Calculated properties

The (110) surface of In (Fm-3m) (9.8 Å film) was studied in DFT (PBE) (remark: doubtful: it includes the strain energy of another functional's geometry), where its γ_surf equals 0.36 J/m^2. Measurements on In (I4/mmm) find a mean surface energy of 0.6 J/m².

Within DFT-LDA, the (112̄0) surface of Sc₂Al (P6₃/mmc) (thickness t = 4.9 Å) (remark: doubtful: it includes the strain energy of another functional's geometry) is found to have a γ_surf of 1.40 J/m^2.

The (11-20) surface of BaAgAs (P63/mmc) (11.4 Å film) was studied in r2SCAN meta-GGA, where its γ_surf equals 0.80 J/m^2.

The (110) surface of Sc₄InN₅ (I4/mmm) (thickness t = 6.8 Å) was studied in r2SCAN+D3(BJ)-ATM, where its γ_surf equals 1.46 J/m^2.

Within DFT (PBEsol), the (001) surface of CsI (Fm-3m) (7.6 Å film) is found to have a γ_surf of 0.07 J/m^2.

Within DFT (PBE), the (110) surface of ScVMnCo (P4mm) (thickness t = 8.3 Å) (remark: doubtful: it includes the strain energy of another functional's geometry) is found to have a γ_surf of 1.96 J/m^2.

Within PET-MAD-S 1.6 (machine-learned potential), the (001) surface of BaAg₂TiSe₄ (I222) (thickness t = 8.4 Å) is found to have a γ_surf of 0.28 J/m^2.

Within DFT (PBE), the (112̄0) surface of Cr₂NCl (P3m1) (thickness t = 9.4 Å) (remark: doubtful: it includes the strain energy of another functional's geometry) is found to have a γ_surf of 0.61 J/m^2.

Within DFT (PBEsol), the (001) surface of Ruddlesden-Popper Ba2ZrO4 (I4/mmm) (6.7 Å film) is found to have a γ_surf of 0.59 J/m^2.

The (100) surface of GeSiN₂O (P2₁) (thickness t = 19.2 Å) was studied in PBE+D3(BJ) (remark: doubtful: it includes the strain energy of another functional's geometry), where its γ_surf equals 1.83 J/m^2.

The (110) surface of NbPt2Al3 (Pmc21) (7.4 Å film) was studied in DFT (PBEsol) (remark: doubtful: it includes the strain energy of another functional's geometry), where its γ_surf equals 1.61 J/m^2.

Within optB86b-vdW, the (112̄0) surface of layered LiCoO₂ (R3̄m) (thickness t = 5.6 Å) (remark: doubtful: it includes the strain energy of another functional's geometry) is found to have a γ_surf of 2.46 J/m^2.